DFT results

SiMe2Cl2 adsorbed on α-quartz SiO2(0001) with 9.7 geminal silanols per nm², coverage 0.70 × 10¹⁴ cm⁻², molecular state; r2SCAN+rVV10 (remark: this method missed its lab check); adsorption energy, defined as E(adsorbate/surface) − E(surface) − E(free adsorbate) -0.39 eV
SiMe3Cl adsorbed on Si(111), with one H on each top Si atom, coverage 0.87 × 10¹⁴ cm⁻², molecular state; RPBE-D3//r2SCAN+rVV10 (remark: not checked against measurements); adsorption energy, defined as E(adsorbate/surface) − E(surface) − E(free adsorbate) -0.30 eV
Hf(NEtMe)4 adsorbed on amorphous Al2O3 with 7.2 F per nm², coverage 0.45 per nm², intact; HSE06-D3//r2SCAN+rVV10 (remark: not checked against measurements; one small patch, and a learned potential made the glass; the surface is metastable, as it has a lower form; a bond of the surface opens); adsorption energy, defined as E(adsorbate/surface) − E(surface) − E(free adsorbate) -2.78 eV
atomic F adsorbed on fluorinated monoclinic HfO2(001), with 7.6 bridging F per nm², 0.95/nm² coverage; r2SCAN+rVV10 (remark: not checked against measurements; one of several forms of this termination; the surface is metastable, as it has a lower form); adsorption energy, defined as E(adsorbate/surface) − E(surface) − E(free adsorbate) -2.31 eV; E(adsorbate/surface) − E(surface) − ½E(F2) -1.45 eV